Simulation summary

SrCa₃Ir₂Rh₆ in #160 by PBEsol → density of states within about 0.4 eV of the Fermi level 1.040 states/eV per atom, energy of mixing from Ca2IrRh3 and Sr2IrRh3 in the R-3m structure 3.683 meV/atom
ScZnVO₄ in #74 by r2SCAN (remark: doubtful: the cell's symmetry or starting geometry may have kept it from a lower structure) → density of states within about 0.4 eV of the Fermi level 0.251 states/eV per atom
V2NbTa2C5 in R-3m by HISS → density of states within about 0.4 eV of the Fermi level 0.307 states/eV per atom
B2 RuAl in Pm-3m, Mo substituting for Al, 1 in 16 by r2SCAN → density of states within about 0.4 eV of the Fermi level 0.678 states/eV per atom
MnRuNiAl in F-43m, Fe substituting for Ru, 1 in 8 by rVV10 → density of states within about 0.4 eV of the Fermi level 0.702 states/eV per atom, spin polarisation near the Fermi level 58.61 %, net spin moment of the cell 31.89 μB, largest spin moment on one atom 3.072 μB
Zr₅C₃N₂ in #166, neutral H interstitial (Hᵢ), 40-site supercell by LDA → density of states within about 0.4 eV of the Fermi level 0.241 states/eV per atom
La₂Ni₃Ga₂ in #11, neutral vacancy on the Ni sublattice (VNi) (6-fold site), 28-site supercell by PBEsol → density of states within about 0.4 eV of the Fermi level 0.669 states/eV per atom
Ga₃BN₂As₂ in #8, neutral vacancy on the As sublattice (VAs) (next to 2 B and 2 Ga), 32-site supercell by r2SCAN+D3(BJ) → density of states within about 0.4 eV of the Fermi level 0.120 states/eV per atom
Pd₃S in #63, Sb dopant on a Pd site (SbPd) (10-fold site), with 8.33% antimony by PBEsol → density of states within about 0.4 eV of the Fermi level 0.546 states/eV per atom
LuSc₅Hf₂N₈ in #71 by r2SCAN → density of states within about 0.4 eV of the Fermi level 0.156 states/eV per atom, energy of mixing from Sc3HfN4 and Lu3HfN4 in the Cmmm structure 2.667 meV/atom
Ti₆SiC₂N₂ in #12 by MS0 → density of states within about 0.4 eV of the Fermi level 0.355 states/eV per atom
Sc₁₂Te₁₁BrS₁₂ in #44 by HSE06 → density of states within about 0.4 eV of the Fermi level 0.215 states/eV per atom
Hf₃Zr₂S₈Te₂ in #164, neutral Zr-on-Hf antisite defect (ZrHf) (site 2 of 2), 45-site supercell by HISS → density of states within about 0.4 eV of the Fermi level 0.158 states/eV per atom
Ag4Cu in C2/m, neutral N interstitial, 30-atom cell by PBEsol (remark: doubtful: it relaxed to a cell whose proportions differ from the given one's by over 8%) → density of states within about 0.4 eV of the Fermi level 0.268 states/eV per atom
La₂IrPt₃Ga₄ in #115, neutral vacancy on the La sublattice (VLa), 30-site supercell by PBEsol → density of states within about 0.4 eV of the Fermi level 0.544 states/eV per atom
CsUCuSe₃ in #63 by HSE06 → density of states within about 0.4 eV of the Fermi level 0.000 states/eV per atom, largest spin moment on one atom 1.936 μB
Y4GaTeSe2 in P2/m, Sn substituting for Ga, 1 in 4 by HISS → density of states within about 0.4 eV of the Fermi level 0.279 states/eV per atom
LaRhP in #109 by r2SCAN → density of states within about 0.4 eV of the Fermi level 0.542 states/eV per atom
La₂AuAl₇ in #21, Zn dopant on an Al site (ZnAl) (site 5 of 5), substituted fraction x = 1/21 by r2SCAN → density of states within about 0.4 eV of the Fermi level 0.274 states/eV per atom
W₂TiMoSe₈ in #25, Br dopant on a Se site (BrSe) (next to 1 Mo and 2 W), substituted fraction x = 1/16 by HSE12s+SOC → density of states within about 0.4 eV of the Fermi level 0.217 states/eV per atom
Y₃Ag₂Si₄ in #12 by optPBE-vdW → density of states within about 0.4 eV of the Fermi level 0.380 states/eV per atom
hexagonal ZrPt₃, Hf dopant on a Zr site (HfZr) (site 2 of 2), substituted fraction x = 1/8 by PBEsol → density of states within about 0.4 eV of the Fermi level 0.210 states/eV per atom
Y₃TaPt₁₂ in #123, neutral vacancy on the Y sublattice (VY) (site 2 of 2), 32-site supercell by PBEsol → density of states within about 0.4 eV of the Fermi level 0.608 states/eV per atom
K2IrBr6 in C2/m, neutral Br-on-Ir antisite, 36-atom cell by r2SCAN → density of states within about 0.4 eV of the Fermi level 0.377 states/eV per atom, spin polarisation near the Fermi level -20.43 %, largest spin moment on one atom 0.495 μB
Sc₄CBi₂ in #139 by HISS+SOC → density of states within about 0.4 eV of the Fermi level 0.628 states/eV per atom
MgLa₂Cu₂ in #127, neutral Cu-on-Mg antisite defect (CuMg), 30-site supercell by BEEF-vdW → density of states within about 0.4 eV of the Fermi level 0.956 states/eV per atom
Sc₂Ru₃Sn in #164, Ag dopant on a Ru site (AgRu) (next to 6 Sc and 2 Sn), substituted fraction x = 1/18 by HSE06 → density of states within about 0.4 eV of the Fermi level 0.375 states/eV per atom
Ir₆Cu₆Al₁₁Ga in #1, near configuration by HISS → density of states within about 0.4 eV of the Fermi level 0.058 states/eV per atom
NbW3Si8 in P4/mmm, Sb substituting for Si (site 4 of 4), 1 in 32 by r2SCAN+SOC → density of states within about 0.4 eV of the Fermi level 0.181 states/eV per atom
MgAu8Ga2 in P-1, neutral Mg-on-Ga antisite, 33-atom cell by r2SCAN → density of states within about 0.4 eV of the Fermi level 0.239 states/eV per atom
SrAg₂BiF₈ in #2, neutral Ag interstitial (Agᵢ), 36-site supercell by r2SCAN (remark: doubtful: the average over energy may be far from the value at the Fermi level itself, and can even change the other way) → density of states within about 0.4 eV of the Fermi level 0.534 states/eV per atom
RuCu₃Al₆ in #156, Sn dopant on an Al site (SnAl) (site 3 of 6), substituted fraction x = 1/24 by HSEsol → density of states within about 0.4 eV of the Fermi level 0.168 states/eV per atom